LaHg2 (space group P6/mmm), (11-20) surface, 5.0 Å film | DFT (PBEsol) | work function 3.72 eV
SnSSe (space group #156), two-dimensional structure, 4-layer slab | PBE+D3(BJ) | mean distance to the nearest neighbour 2.642 Å | height between the outermost atoms 20.93 Å | mean spacing of the layers 5.968 Å